Calculated properties

formula; case; functional; remark; result
vacant O site near the interface of SiO2 on the (110) surface of Si0.75Ge0.25 strained to Si; 4.3 Å from interface 1 in a-SiO2, coordinated by 2 Si; HSE06; "one site in one model; one charge is only metastable; this method missed its lab check"; "(+2/+1) charge transition level above the VBM of Si0.75Ge0.25 -0.54 eV; (+2/+1) charge transition level below the CBM of Si0.75Ge0.25 1.44 eV; (+2/+1) charge transition level above the a-SiO2 VBM 3.28 eV; thermodynamic transition level (+2/+1), energy below the conduction band minimum of amorphous SiO2 4.20 eV; (+2/0) charge transition level above the VBM of Si0.75Ge0.25 -1.60 eV; (+2/0) charge transition level below the CBM of Si0.75Ge0.25 2.50 eV"
vacancy on the Si site near the interface of HfO2/SiO2 on Si0.75Ge0.25(001) pseudomorphic to Si; 1.6 Å toward the Si0.75Ge0.25 interior from interface 4, at the lower (001) face of Si0.75Ge0.25 against SiO2, 4 Si neighbour shell; HSE06; "one site in one model; one charge is only metastable; includes a wider rearrangement of the stack; this method missed its lab check"; "(-1/-2) charge transition level above the VBM of Si0.75Ge0.25 0.93 eV; (-1/-2) charge transition level below the CBM of Si0.75Ge0.25 -0.02 eV; (-1/-2) charge transition level above the a-HfO2 VBM 4.43 eV; thermodynamic transition level (-1/-2), energy below the conduction band minimum of amorphous HfO2 1.13 eV; (-1/-2) charge transition level above the a-SiO2 VBM 5.00 eV; thermodynamic transition level (-1/-2), energy below the conduction band minimum of amorphous SiO2 2.48 eV"